α-aluminum(III) oxide, (H<sub>i</sub> + Va<sub>O</sub>) complex, q = +1, point group C2 by r²SCAN (remark: the H fills the vacancy) => mean distance from H to 2 Al neighbours (for the defect's H) 1.907 Å, net spin moment 0 μB